Simulation summary

HSE06 hybrid DFT gives the complex formed by silicon incorporated on the hafnium sublattice and niobium incorporated on the hafnium sublattice in monoclinic HfO₂ (net spin moment: 1 μB for charge -2, 2 μB for charge -3) (remark: may be a broken-symmetry spin state; the pair isn't bound at some charges; such energies were too low in their lab check) a vertical electron photoionization energy of the defect in charge state -3 of 1.57 eV. HSE06 hybrid DFT predicts that N on Si's site next to interstitial C in diamond cubic Si in Fd-3m (net spin 1 μB at charge 0 and 0 μB at charge -1) (remark: such energies were too low in their lab check) has a vertical electron photoionization energy of the defect in charge state -1 of 0.33 eV, a photon energy of vertical emission on hole capture at charge -1, if radiative of 0.81 eV and a vertical photoionization energy for hole emission from charge state 0 of 1.14 eV. r2SCAN meta-GGA gives technetium incorporated on the zirconium sublattice in monoclinic ZrO₂ in P2₁/c (net spin moment: 1 μB for charge -2, 2 μB for charge -3) (remark: the spin is unsure; a lower electronic state was found; one charge is never the lowest (negative U); one charge would lose its carrier to a band; such energies were too low in their lab check) a vertical electron photoionization energy of the defect in charge state -3 of 1.56 eV. HSE06 hybrid DFT gives an oxygen self-interstitial in beta-Ga₂O₃ in C2/m (net spin moment: 1 μB for charge +1, 0 μB for charge 0) (remark: the host also self-traps holes; such energies were too low in their lab check) a vertical photoionization energy for hole emission from charge state +1 of 3.22 eV.